Computed values

Within GGA-PBE, a (110) slab of niobium phosphide (NbP) in I41md (10.6-Å-thick slab) is found to have a surface energy of 2.17 J/m².

A (100) slab of rutile germanium dioxide (20.1-Å-thick slab) was studied in GGA-PBE, where its surface energy equals 0.80 J/m².

Within MACE-MPA-0 (machine-learned potential), a (001) slab of dicobalt carbide (Co2C) in Pnnm (4.2-Å-thick slab) is found to have a surface energy of 2.37 J/m².

The (010) surface of Hf2Ta3C5 in Immm (4.5 Å film) was studied in GGA-PBEsol, where its surface energy equals 2.07 J/m².

Within CHGNet 0.3.0 (machine-learned potential), the (010) surface of Ga2AlSbAs2 in Imm2 (12.5 Å film) is found to have a surface energy of 0.27 J/m².

Within PW91, a (001) slab of tungsten digermanide (WGe2) in I4/mmm (12.3-Å-thick slab) (remark: doubtful: it includes the strain energy of another functional's geometry) is found to have a surface energy of 1.38 J/m².

A (11-20) slab of HgCdSeTe in R3m (8.9-Å-thick slab) was studied in GGA-PBEsol, where its surface energy equals 0.20 J/m².

Within GGA-PBE, the (111) surface of W in Im-3m (3.6 Å film) (remark: doubtful: it includes the strain energy of another functional's geometry) is found to have a surface energy of 3.63 J/m². Measurements on W (Im-3m) find a mean surface energy of 2.9 J/m² (crystal-vapor).

Within WC, the (001) surface of cubic NiP2 in Pa-3 (5.4 Å film) (remark: doubtful: it includes the strain energy of another functional's geometry) is found to have a surface energy of 1.30 J/m².

A (001) slab of monteponite (cadmium oxide) (7.1-Å-thick slab) was studied in MACE-MPA-0 (machine-learned potential), where its surface energy equals 0.53 J/m². Experiment gives CdO (Fm-3m) a mean surface energy of 0.5 J/m² (rough surface enthalpy from heat of dissolution of powder, heat of solution calorimetry).

The (010) surface of SnPb2Mg3Se6 in C2/m (12.4 Å film) was studied in MACE-MPA-0 (machine-learned potential), where its surface energy equals 0.29 J/m².

Within GGA-PBE, the (311) surface of V in Im-3m (5.9 Å film) is found to have a surface energy of 2.72 J/m². In experiments on V (bcc, Im-3m), the mean surface energy is 2.5 J/m².